1. Hf2SnGeO8 (Immm), at 7.5 GPa: HSE06@PBE calculated band gap 4.03 eV
2. SnPbSi14 (P-42m), on the lattice of SnGeSi14: PBE0 calculated band gap 1.04 eV
3. 15R-SiC (R3m): HSE06 calculated band gap 2.90 eV [lab value: band gap 3.0 eV (15R, indirect)]
4. RhAl₅ (Amm2), +3% strain applied along the [010] axis: PW91 calculated band gap 0.00 eV